Simulation summary

The etch step (*Si)(*SiF)2SiF + H2O(g) + H2O(g) → (*Si)(*SiF)2Si(OH) + HF(g) + H2O(g) (H2O replacing F, with a second H2O as the proton's relay) on F-covered Si(110) with one adatom bound to each topmost Si (simulation box with 1.25 nm² in-plane area) was studied in r2SCAN+rVV10 (remark: so low a frequency is only rough), where its lower bound on the transition state's imaginary frequency equals 159 cm-1. The reaction O-SiHMe2* + H2O → O-SiMe2(OH)* + H2 (co-reactant's ligand exchange; following O-H* + SiH2Me2 → O-SiHMe2* + H2; the grafted Si is bonded to one O of the surface) on amorphous SiO$_2$ with 4.1×10¹⁴ OH/cm² (slab model with a 1.45 nm² lateral cell) was studied in r2SCAN+rVV10 (remark: one patch of a glass that a learned potential made), where its lower bound on the transition state's imaginary frequency equals 785 cm-1.